At the DFT (PBEsol) level, H₂HfSe (space group R3m) shows an elastic stiffness constant C44 of 55.92 GPa, a ν (Hill average) of 0.228, a longitudinal acoustic velocity (polycrystalline average) of 4.862 km/s, a shear sound speed (polycrystalline) of 2.886 km/s and a Debye temperature from elastic wave velocities of 419.0 K.
At the r2SCAN+D3(BJ)-ATM level, AgMg₂Sc₃ (space group P4/mmm) shows a mean atomic volume of 21.7 A^3/atom.
According to TPSSh, lithium hydride (space group R3m) (-4.5% biaxial strain in (0001), no Poisson relaxation) has a calculated VBM–CBM gap of 4.32 eV.
According to DFT (PBEsol), NiAs-type AuSn has a density of states within about 0.2 eV of the Fermi energy of 0.321 states/eV per atom, an average Fermi velocity of 11.41 10⁵ m/s, a Drude ħω_p (rms average over x, y and z) of 7.367 eV, a basal-plane Drude plasma energy ħω_p of 7.586 eV, a free-carrier plasma energy in the c direction of 6.908 eV and a ⟨ρλ⟩ (orientational average) of 10.91 10⁻¹⁶ Ω m².